Simulation summary

PBEsol on r2SCAN geometries run on an extra Cu atom in amorphous Ta4N5, relaxed from the largest voids, mean over sites (remark: not checked against measurements; a learned potential made the glass; the glass settled further at some sites) finished: solution energy (against bulk Cu) = 0.78 eV
ωB97M-V//r2SCAN+rVV10 run on H2O adsorbed on bare α-quartz SiO2(0001), closed by siloxane bridges, coverage 0.70 per nm², intact (remark: not checked against measurements) finished: adsorption energy (negative if bound) = -0.19 eV
r2SCAN+rVV10 run on a-HfO2 (6.7 OH/nm²), reaction O-H* + HfCp(NMe2)3 → O-Hf(C5H5)(NMe2)2* + HNMe2 (HfCp(NMe2)3 = (cyclopentadienyl)tris(dimethylamido)hafnium) at a full inhibitor layer of methanesulfonic acid (bound by MeSO3H + OH* → CH3SO3* + H2O; 4.2 per nm²), less one molecule per cell,, 1.19 nm² cell (remark: not checked against measurements; a spectator ligand has slipped on or left its metal; an unconfirmed saddle; one patch of a glass that a learned potential made; the reference layer relaxed to a lower form) finished: transition-state energy (relative to the separated reactants) = 0.63 eV, activation barrier (from the adsorbed state) = 1.56 eV, shift of the transition-state energy by the inhibitor (inhibited less uninhibited surface, each at its best site) = 2.36 eV
HSE06 ΔSCF on r2SCAN geometries run on amorphous Ga2O3 (a-Ga2O3), Ga atom (neighbours O at 1.86, 1.87, 1.88 and 1.90 Å; nearest metal Ga at 2.89 Å; 2.11 Å from the defect) at an O vacancy (charge +2; the missing O was bonded to 3 Ga; nearest metals Ga at 1.9 Å, Ga at 2.0 Å, Ga at 2.1 Å, Ga at 2.7 Å and Ga at 2.9 Å) (remark: not checked against measurements; a learned potential made the glass; without the cell's charged background, about 0.2 eV higher per unit of positive charge) finished: core-level Ga 2p binding-energy shift (relative to its element's mean in the defect-free film) = 0.56 eV
LC-ωPBE-D3(BJ)/SMD//B3LYP-D4 run on the aqueous cleavage of the Al-O bond of Al(OH)2(H2O)-OSi(OH)3 (a cluster model of a silicate of Al) by NH3, 3 further explicit waters, etchant at 1 mol/L, a path on which the metal first binds the new group (remark: this method missed its lab check; includes the metal's uptake of water; the metal may hold too few waters; forms with a further bridge, which can be much lower, were left out) finished: Gibbs energy of the reactant complex relative to the separated reactants (25 °C) = -35.1 kJ/mol, Gibbs energy of the first transition state relative to the separated reactants (Al-N forms, 25 °C) = 14.2 kJ/mol, Gibbs energy of the first intermediate relative to the separated reactants (with the bond whole and a new group other than water on the metal, 25 °C) = -14.2 kJ/mol, Gibbs energy of the second transition state relative to the separated reactants (2 H transfers, 25 °C) = 20.4 kJ/mol, Gibbs energy of the second intermediate relative to the separated reactants (with the bond whole and a new group other than water on the metal, 25 °C) = 4.3 kJ/mol, Gibbs energy of the third transition state relative to the separated reactants (Al-O breaks, 25 °C) = 17.0 kJ/mol
B2GP-PLYP-D3(BJ)//ωB97X-D3(BJ) run on gas-phase dissociative electron attachment e⁻ + AlH2(OtBu) → AlH2 + OtBu⁻ (remark: not checked against measurements) finished: thermochemical threshold energy at 0 K = 3.23 eV
ωB97X-D3(BJ) run on gaseous nPrCHO⁺, doublet, cation of: butanal finished: shortest C-H bond length = 1.099 Å, longest C-H bond length = 1.124 Å, shortest C-C bond length = 1.522 Å, longest C-C bond length = 1.546 Å, C-O bond length = 1.188 Å
RPBE run on a regular In-O bond near the interface of amorphous SiO2 on amorphous InGaZnO4 (model 2), 0.4 Å into the amorphous SiO2 from interface 1, total charge 0, reaction: among the atoms of In-O + H2, a step that breaks H-H and forms In-H and O-H (remark: one path at one site in one model; a more direct path may be much lower; not checked against measurements) finished: energy of the transition state relative to the neutral site alone and H2 in the gas = 2.10 eV
vdW-DF2 run on benzotriazole adsorbed on bare Ir(111), coverage 0.98 per nm², intact finished: shortest bond from adsorbate C to surface Ir = 2.28 Å
r2SCAN+rVV10//PBE0-D3(BJ) run on the gas-phase reaction BH2OCH(CH2N(CH3)2)(CH3) → CH3CHCHN(CH3)CH3 + BH2OH (remark: not checked against measurements) finished: reaction enthalpy at 298 K = 89.2 kJ/mol
r2SCAN+rVV10 run on freestanding (010)-oriented antipolar Pbca ZrO2 thin film with a thickness of 6 cation layers, indexed on a 10.1 × 5.3 × 5.1 Å cell, with 2 × (O replaced by 2 F) on each face per 51 Å² cell (remark: not checked against measurements) finished: mean bond length in cation layer 1 (counted from the surface, mean of both faces) = 2.095 Å, mean bond length in cation layer 2 (counted from the surface, mean of both faces) = 2.149 Å, mean bond length in cation layer 3 (counted from the surface, mean of both faces) = 2.150 Å
ωB97M-V//ωB97X-D3(BJ) run on gaseous ScCl2(NCO), name: dichloro(isocyanato)scandium finished: Sc 3d share of the extra electron's orbital in the relaxed anion = 58 %, Sc 4s share of the extra electron's orbital in the relaxed anion = 26 %, share of the extra electron's orbital in the relaxed anion that lies outside the free atoms' occupied shells = 17 %, root-mean-square radius of the extra electron's orbital in the relaxed anion = 1.6 Å
DFT-PBEsol run on wurtzite AlN with Y on 16.7% of the cation sites, with the dopants confined to every second basal plane, stress-free, Al40Y8N48 cell (remark: the same calculation in r2SCAN+rVV10 missed its lab check) finished: electromechanical coupling kt² = 9.5 %
ωB97M-V/SMD//B3LYP-D4 run on the aqueous cleavage of the Si-Si bond of SiH2-Si on an edge of a ten-atom cage cut from silicon and capped with H, as on a (100) face (a cluster model of silicon) by F⁻, 3 further explicit waters, etchant at 1 mol/L, an alternative to the lowest path found, direct path with no adduct (remark: this method missed its lab check; rough, as a constrained structure stands in for a saddle) finished: Gibbs energy barrier at 25 °C (largest rise from the reactants or any minimum reached first) = 95.4 kJ/mol
LAK on r2SCAN geometries run on amorphous In-Ga-Zn oxide (In:Ga:Zn = 3:1:1), O atom (bonded to 2 In, 1 Ga and 1 Zn; 3.55 Å from the defect) at an O vacancy holding one H (charge +1; as H on metal; the missing O was bonded to 3 In; nearest metals In at 2.1 Å, In at 2.1 Å, In at 2.1 Å, Ga at 3.5 Å and In at 3.8 Å) (remark: such values missed their lab check; a learned potential made the glass) finished: quadrupole coupling C_Q of ¹⁷O = 2.48 MHz
B2GP-PLYP-D3(BJ)//ωB97X-D3(BJ) run on electron-impact cracking of TaH2Cl3 gas to TaHCl3⁺ + H + 2e⁻ (remark: not checked against measurements) finished: thermochemical threshold energy at 0 K = 9.79 eV
RPBE run on pseudomorphic Pd/Pt(111) (remark: the same calculation in r2SCAN+rVV10 missed its lab check on wetting) finished: binding energy per atom of the first monolayer against free atoms (positive if bound) = 3.17 eV, energy per atom to bury the first monolayer under the substrate's top layer = -0.04 eV
ωB97X-D3(BJ) run on product complex of the gas-phase protolysis Ir(acac)(CO)2 + HCl → IrCl(CO)2 + Hacac, singlet; Hacac: acetylacetone (enol), acac: acetylacetonate finished: H-O distance (bond that the reaction forms) = 0.99 Å, H-O Mayer bond order (bond that the reaction forms) = 0.91
DFT-r2SCAN run on amorphous InGaZnO4 of low density (4.75 g/cm³), O atom (bonded to 1 In and 2 Ga; 2.17 Å from the defect) at interstitial H (charge -1; as a hydroxyl; nearest metals In at 2.7 Å, In at 2.8 Å, In at 2.8 Å, Ga at 2.8 Å and Ga at 2.9 Å) (remark: such values missed their lab check; a learned potential made the glass; it may ionize in a larger cell; metals trap two of the electrons, and in HSE06 such forms are almost never as stable as charge +1; includes a lasting rearrangement of the glass) finished: quadrupole coupling C_Q of ¹⁷O = 5.57 MHz, field-gradient asymmetry η = 0.24
scalar-relativistic CCSD(T) run on an isolated pair of neutral Zn and Ru atoms, lowest electronic state found, relative to the separate atoms (remark: not checked against measurements) finished: interaction energy (2.2 Å apart) = -0.122 eV, interaction energy (2.4 Å apart) = -0.471 eV
ωB97M-V//r2SCAN+rVV10 run on a-Al2O3 (7.2 OH/nm²), reaction Mo(CO)6 → Mo(CO)5* + CO at a full inhibitor layer of CF3COOH (bound by CF3COOH + OH* → C2O2F3* + H2O; 3.6 per nm²), less one molecule per cell,, 1.11 nm² cell (remark: not checked against measurements; one patch of a glass that a learned potential made; the slab has a lower form) finished: transition-state energy (relative to the separated reactants) = 0.56 eV, activation barrier (from the adsorbed state) = 1.68 eV, reaction energy (from the separated reactants to the adsorbed products) = 0.10 eV, reaction energy (from the separated reactants to the separated products) = 0.28 eV
LAK on r2SCAN geometries run on amorphous multicomponent oxide with In, Ga and Zn cations in a mole ratio of 3:1:2, O atom (bonded to 2 In, 1 Ga and 1 Zn; 2.51 Å from the defect) at an O vacancy (charge 0; the missing O was bonded to 3 In and 1 Zn; nearest metals Zn at 1.5 Å, In at 2.0 Å, In at 2.4 Å, In at 2.7 Å and In at 3.4 Å) (remark: such values missed their lab check; a learned potential made the glass; includes a lasting rearrangement of the glass) finished: quadrupole coupling C_Q of ¹⁷O = 3.27 MHz
rev-vdW-DF2 run on atomic O adsorbed on Al-terminated θ-CuAl2(001) precovered with 13.7 O per nm², 1.46 nm² cell (remark: the surface itself rearranges; the layer rearranges into a higher form than its reference, and a lower one may exist; the layer has a lower arrangement that the search missed; may include a further rebuilding of the surface) finished: shortest bond from adsorbate O to surface Al = 1.86 Å
r2SCAN+rVV10 run on single Rh adatom on Rh(111) with a 3:1 Rh:Zn mixed surface layer (remark: this method missed its lab check on metal adatoms; the slab's magnetism may be an artefact; the added element's arrangement is assumed) finished: adsorption energy from the free atom (negative if bound) = -4.334 eV